## amorphous phase of InGaZnO4 (270 K/ps quench), O atom (neighbours Ga at 1.87 Å (which has 4 O), Zn at 1.98 Å (4 O), Zn at 2.07 Å (4 O), In at 2.20 Å (6 O)), pristine, quenched model 1, 1 eV broadening, energies calibrated against the measured ZnO peak
LAK with a full core hole on r2SCAN geometries results
remark: such values missed their lab check; a learned potential made the glass
O K-edge absorption onset at a cross section of 0.25 Mb: 532.37 eV
O K-edge XAS centroid (528–548 eV): 538.40 eV
X-ray absorption peak energy Ep (O K edge, 1st of 2 peaks): 534.3 eV
photon energy of O K-edge absorption peak 2 of 2: 538.2 eV